DFT (r2SCAN) gives Cu₃Ag [P2₁/m, #11] a mean Bader charge on copper atoms of 0.05 e and a mean Bader charge on silver atoms of -0.15 e.

DFT (r2SCAN) predicts that Pd₆As [P4/mmm, #123] has a mean Bader charge on palladium atoms of -0.05 e and a mean Bader charge on arsenic atoms of 0.30 e.

r2SCAN+U gives CrP3O9 [C2/c] a mean Bader charge on chromium atoms of 2.05 e, a mean Bader charge on phosphorus atoms of 3.92 e and a mean Bader charge on oxygen atoms of -1.54 e.

DFT (r2SCAN) predicts that NiV₂S₄ [Fd-3m, #227] has a mean Bader charge on nickel atoms of 0.65 e, a mean Bader charge on vanadium atoms of 1.54 e and a mean Bader charge on sulfur atoms of -0.93 e.

DFT (r2SCAN) gives Ba₂YBiO₆ [R-3, #148] a mean Bader charge on barium atoms of 1.59 e, a mean Bader charge on yttrium atoms of 2.21 e, a mean Bader charge on bismuth atoms of 2.61 e and a mean Bader charge on oxygen atoms of -1.33 e.

DFT (r2SCAN) gives FeCoP2 [Pmc21] a mean Bader charge on iron atoms of 0.37 e, a mean Bader charge on cobalt atoms of 0.22 e and a mean Bader charge on phosphorus atoms of -0.30 e.

r2SCAN+rVV10 predicts that PuI3 [Cmcm] has a mean Bader charge on plutonium atoms of 1.75 e and a mean Bader charge on iodine atoms of -0.58 e.

DFT (r2SCAN) gives RhPt₈ [I4/mmm, #139] a mean Bader charge on rhodium atoms of 0.34 e and a mean Bader charge on platinum atoms of -0.04 e.